Crystal & Symmetry & Case & Theory & Remark & Result \\
\hline
CsMgAgS$_2$ & Cmme, #67 & neutral vacant Mg site (VMg), 30-atom supercell & HSE & doubtful & total spin moment m$_s$ of the cell 2 μB \\
Cs$_2$SeF$_2$Cl$_4$ & I4/mmm, #139 & Al dopant on a Se site (AlSe), 1 out of 4 & r²SCAN & doubtful: the moment doesn't fit the electron count, so bands are partly filled on this k-mesh & total spin moment m$_s$ of the cell 0.758 μB; largest atomic spin magnetic moment 0.064 μB \\
Li$_2$InGaS$_4$ & I-4, #82 & Ge dopant on an In site (GeIn), 1 out of 4 & LMBJ & - & total spin moment m$_s$ of the cell 1 μB; largest atomic spin magnetic moment 0.187 μB \\
Zr$_9$Si$_{15}$Ge$_2$C$_{22}$ & P3, #143 & near configuration & HSE & doubtful & total spin moment m$_s$ of the cell 0.000 μB \\
Ag$_6$TaNbTe$_8$ & P-4m2, #115 & Pb dopant on an Ag site (PbAg) (site 1 of 3), 1 out of 12 & HSE & - & total spin moment m$_s$ of the cell 1 μB; largest atomic spin magnetic moment 0.391 μB \\
Zn$_3$Mo$_2$O$_9$ & P2$_1$/m, #11 & Cd dopant on a Mo site (CdMo) (site 2 of 2), 1 out of 4 & vdW-DF2 & - & total spin moment m$_s$ of the cell 0.001 μB; largest atomic spin magnetic moment 0.680 μB \\
Ba3LaRu2O9 & P63/mmc & S substituting for O (6-fold site), 1 in 18 & N12 & doubtful: the moment doesn't fit the electron count, so bands are partly filled on this k-mesh & total spin moment m$_s$ of the cell 5.828 μB; largest atomic spin magnetic moment 0.940 μB \\
monoclinic fergusonite LuNbO$_4$ & - & Ru dopant on a Nb site (RuNb), 25% Ru-doped & r2SCAN+rVV10 & - & total spin moment m$_s$ of the cell 1 μB; largest atomic spin magnetic moment 0.535 μB \\
M'-type LuTaO$_4$ & - & Cr dopant on a Lu site (CrLu), 1 out of 4 & BEEF-vdW & - & total spin moment m$_s$ of the cell 3 μB; largest atomic spin magnetic moment 2.799 μB \\
RbFeS$_2$O$_8$ & P-3, #147 & F dopant on an O site (FO) (4-fold site), 1 out of 24 & r2SCAN+rVV10 & not the ground state & total spin moment m$_s$ of the cell 14 μB; largest atomic spin magnetic moment 3.938 μB \\
NiAu$_3$ & I4/mmm, #139 & Pd dopant on an Au site (PdAu) (site 3 of 3), 8.33% Pd-doped & r2SCAN+rVV10 & doubtful & total spin moment m$_s$ of the cell 0.009 μB; largest atomic spin magnetic moment 0.857 μB \\
Ga$_3$Al$_3$P$_4$As$_2$ & Pm, #6 & Sn dopant on an As site (SnAs) (next to 1 Al and 3 Ga), 1 out of 4 & HSE & doubtful & total spin moment m$_s$ of the cell 0.000 μB; largest atomic spin magnetic moment 0.000 μB \\